{"compound": "NiAuIn", "space_group": "Imma, No. 74", "method": "SevenNet-0 (machine-learned potential)", "remark": "doubtful: it relaxed to a cell whose proportions differ from the given one's by over 8%", "Voigt–Reuss–Hill shear modulus [GPa]": 33.38, "modulus of elasticity (Hill average) [GPa]": 90.12, "Poisson's ratio (Voigt–Reuss–Hill average)": 0.350, "longitudinal acoustic velocity (polycrystalline average) [km/s]": 3.603, "polycrystalline transverse sound velocity [km/s]": 1.732, "Debye temperature Θ_D from the average sound velocity [K]": 219.5}
{"compound": "Mg2HgSSe2", "space_group": "Cmc21", "method": "LDA", "Voigt–Reuss–Hill shear modulus [GPa]": 11.88, "modulus of elasticity (Hill average) [GPa]": 33.33, "Poisson's ratio (Voigt–Reuss–Hill average)": 0.403, "longitudinal acoustic velocity (polycrystalline average) [km/s]": 3.871, "polycrystalline transverse sound velocity [km/s]": 1.563}
{"compound": "LiFeSe2", "space_group": "P63mc, No. 186", "method": "SevenNet-0 (machine-learned potential)", "Voigt–Reuss–Hill shear modulus [GPa]": 18.71, "modulus of elasticity (Hill average) [GPa]": 50.53, "energy per atom referenced to the I41/amd structure [meV per atom]": -58.14, "Poisson's ratio (Voigt–Reuss–Hill average)": 0.350, "longitudinal acoustic velocity (polycrystalline average) [km/s]": 3.917, "polycrystalline transverse sound velocity [km/s]": 1.881}
{"compound": "Nb2SiC", "space_group": "P63/mmc", "method": "PET-OMAD-S (machine-learned potential)", "Voigt–Reuss–Hill shear modulus [GPa]": 104.5, "modulus of elasticity (Hill average) [GPa]": 266.6, "elastic constant C11 [GPa]": 286.6, "elastic constant C12 [GPa]": 126.2, "elastic constant C13 [GPa]": 163.9, "elastic constant C33 [GPa]": 310.9}